Simulation summary

DFT (LDA) predicts that Sc4IrAg3 in P4/mmm, #123 has a cell volume per atom of 17.9 A^3/atom.

DFT-HSE06 predicts that Ta2NbV3Mn6 in Cmmm, #65 has a computed bandgap energy of 0.00 eV.

DFT-PBEsol predicts that BaCa4Zn in P4/mmm, #123 has a cell volume per atom of 37.0 A^3/atom.

DFT-PBEsol gives B3P2Sb in Imm2 (+3.6% uniaxial strain along [100], other dimensions held) a computed bandgap energy of 0.50 eV.

r²SCAN+D3(BJ) predicts that CsMg4PAs2 in P4/mmm has a lowest zone-center optical phonon frequency (negative if imaginary) of 46.91 cm-1, an average ε∞ of 6.289 and a mean long-wavelength refractive index of 2.508.

SevenNet-l3i5 (machine-learned potential) gives Ca2AlNbO6 in I4/m, #87 (using the Sr2AlNbO6 cell parameters) a lowest zone-center optical phonon frequency (negative if imaginary) of -112.3 cm-1.

DFT-r2SCAN gives HgZn3S4 in Cm, #8 (at 0.5 GPa) (remark: without LO-TO splitting) a highest phonon wavenumber at q = 0 (without LO–TO splitting) of 335 cm-1.

optB88-vdW gives VSeBr in P2_1/m, #11 a largest on-site spin moment of 1.935 μ_B.

r²SCAN+D3(BJ) predicts that Zr3Ti3Te4 in Amm2 (-1% uniaxial strain along [100]) (remark: without LO-TO splitting) has a highest phonon wavenumber at q = 0 (without LO–TO splitting) of 258 cm-1.

rVV10 predicts that CaPb2Br5Cl in Cm, #8 has a ΔHf of -1.61 eV atom⁻¹.

DFT-HSE06 gives stannite-type CuMn2InSe4 in I-42m, #121 ((001)-plane biaxial strain: -1.5%) an out-of-plane strain ε⊥ for the (001) orientation of 1.892 %.

DFT-HSE06 predicts that SrS4 in P2/m, #10 (remark: doubtful: it relaxed to a cell whose proportions differ from the given one's by over 8%) has a cell volume per atom of 26.5 A^3/atom.

DFT-HSE06 gives HfTaIn4 in P4/mmm (+2% biaxial strain in the (001) plane) a lowest zone-center optical phonon frequency (negative if imaginary) of 61.00 cm-1.

DFT-r2SCAN predicts that Li2CaLa3Co3Cu3 in C2, #5 has a cell volume per atom of 20.3 A^3/atom.

DFT-PBEsol predicts that InGa2N2As in Cm, #8 has a computed bandgap energy of 0.00 eV.

EAM (force field) gives FeSi-type PtAl ((111)-plane biaxial strain: +1.6%) an energy difference ΔE with respect to the unstrained lattice of 2.273 meV per atom and a mean biaxial stress (tension positive) of 1.440 GPa.

DFT-r2SCAN gives Ca3BBiO3 in P6_3/mmc, #194 (using the Ca3BSbO3 cell parameters) an average nearest-neighbour interatomic distance of 1.995 Å and an average Bi-site bond length (8 nearest neighbors) of 3.278 Å.

DFT-PBEsol predicts that AgLaO2 in P6_3/mmc, #194 has a cell volume per atom of 15.5 A^3/atom.

r²SCAN+rVV10 gives Ru2Rh in C2/c, #15 a computed bandgap energy of 0.00 eV.

DFT-r2SCAN gives BiO2 in C2/c, #15 (uniaxial strain ∥ [100]: -1.6%) a computed minimum direct band gap of 1.779 eV. As measured, unstrained BiO2 (monoclinic, C2/c) has an optical gap of 2.0 eV (powder, UV-Vis diffuse reflectance).

DFT-r2SCAN predicts that Sr4SSe3 in Pmmm (remark: without LO-TO splitting) has a highest phonon wavenumber at q = 0 (without LO–TO splitting) of 209 cm-1.

PET-OMAD-S (machine-learned potential) predicts that Ba2AsI in R-3m, #166 (remark: without LO-TO splitting) has a highest phonon wavenumber at q = 0 (without LO–TO splitting) of 134 cm-1.

MACE-MPA-0 (machine-learned potential) predicts that HfS2 in Pca2_1, #29 has a cell volume per atom of 19.8 A^3/atom.

HISS+SOC gives Hg3NBr3 in Pm, #6 a computed bandgap energy of 1.82 eV.